Simulation summary

ZrSi2 on Si(001), with segregated Ti was studied in r²SCAN, where its interfacial energy γ equals 0.66 J/m2.
cubic LiBr(100) with a cubic PbTiO<sub>3</sub>(100) overlayer was studied in r²SCAN+rVV10 with HSE06 band edges, where its barrier height for holes going from PbTiO<sub>3</sub> to LiBr equals -0.70 eV and its barrier height for electrons going from LiBr to PbTiO<sub>3</sub> equals -4.12 eV.
Si<sub>0.7</sub>Hf<sub>0.3</sub>O<sub>1.71</sub>N<sub>0.19</sub> in contact with Si was studied in dielectric-dependent PBE0 (remark: a learned potential made the glass; this method failed its lab check), where its theoretical electronic band gap of the insulating layer equals 7.591 eV.
Within r²SCAN with HSE06 band edges, ErPt<sub>3</sub>/AlN(10-10) (remark: this method failed its lab check; 4f levels left out) is found to have an n-type Schottky barrier of 2.85 eV and a p-type Schottky barrier of 2.76 eV.